Calculated properties

According to r²SCAN, a neutral Hf monovacancy (V$_\text{Hf}$) in hexagonal intermetallic Hf$_2$ZrCu$_6$ (P6/mmm, hexagonal) (Hf-rich) has a formation energy E$_f$ of 2.8 eV. According to r²SCAN+rVV10, a neutral Se monovacancy (V$_\text{Se}$) in monoclinic Mg$_3$TeSe$_2$ (Cc, monoclinic) (site 4a at 0.39 0.42 0.13, Se-rich) has a formation energy E$_f$ of 4.5 eV. At the r²SCAN with HSE06 band edges level, an O monovacancy (V$_\text{O}$) in tetragonal YPO$_4$ (in the growth that favours it most) (remark: further charges may be stable) shows a formation energy for E$_F$ in the middle of the band gap of 1.25 eV. According to r²SCAN+rVV10 with HSE06 band edges, I replacing Te (I$_\text{Te}$) in alpha-GeTe (in the growth that favours it most) (remark: further charges may be stable) has a formation energy for E$_F$ in the middle of the band gap of 1.50 eV. At the r²SCAN level, orthorhombic Sb$_6$O$_7$(SO$_4$)$_2$ (010) (Ccc2, orthorhombic) (O termination above Sb) shows a theoretical band gap energy at the crystal face of 3.72 eV. At the HSE level, sodium-site holmium in rhombohedral F6Na2RbTm (R3, no. 146) (Wyckoff position 3a (0, 0, 0.22)) (remark: further charges may be stable; 4f levels left out) shows an ε(2+/0) − E$_v$ of 7.06 eV and an E$_c$ − ε(2+/0) of 1.47 eV. At the r²SCAN with HSE06 band edges level, F replacing O (F$_\text{O}$) in monoclinic Sr$_2$V$_2$O$_7$ (strontium vanadium oxide) (C2/m, monoclinic) (site 4i at 0.37 0 0.71, in the growth that favours it most) shows an E$_{form}$ at the VBM (q = +1) of -1.39 eV and an E$_{form}$ at the VBM (q = 0) of 1.71 eV. According to r²SCAN, the (100) surface of IrAu4Zn5 (P4/mmm) (ending in 5 Zn over IrAu4) has a workfunction of 3.6 eV.